PBEsol ΔSCF on r2SCAN+rVV10 geometries predicts that a B atom (bonded to 3 F, and to O of the surface) of intact adsorbed BF3 on α-quartz SiO2(0001) with a geminal silanol density of 9.7 nm⁻² (surface coverage 0.70 nm⁻²) (remark: its lab check passed, but had no case like this) has a core-level B 1s binding energy (from the vacuum level of the adsorbate-free surface, calibrated to one measured line) of 200.13 eV.
PBEsol ΔSCF on r2SCAN+rVV10 geometries predicts that a B atom (bonded to 3 C, and to N of the surface) of intact adsorbed BMe3 on β-Si3N4(0001) (6.0 NH2/nm², 6.0 NH/nm²) (surface coverage 0.67 nm⁻²) (remark: its lab check passed, but had no case like this) has a core-level B 1s binding energy (from the vacuum level of the adsorbate-free surface, calibrated to one measured line) of 192.45 eV.
r2SCAN ΔSCF on r2SCAN+rVV10 geometries predicts that a B atom (in BF2; bonded to 2 F, and to Si of the surface) of reacted BF3 (split into BF2 (on Si) and F (on Si)) on p(2×2) asymmetric-dimer reconstruction of clean Si(100) (surface coverage 0.85 nm⁻²) (remark: its lab check passed, but had no case like this; other products may be lower; less sure, as electrons probably drifted into a level that the hole pulls down) has a core-level B 1s binding energy (from the vacuum level of the adsorbate-free surface, calibrated to one measured line) of 197.39 eV.
r2SCAN ΔSCF on r2SCAN+rVV10 geometries predicts that a B atom (in BH2; bonded to 2 H, and to 4 W of the surface) of reacted B2H6 (split into BH3 (on W), BH2 (on W) and H (on W)) on bare W(110) (coverage 0.88 per nm²) (remark: its lab check passed, but had no case like this; other products may be lower) has a core-level B 1s binding energy (from the Fermi level, calibrated to one measured line) of 188.20 eV.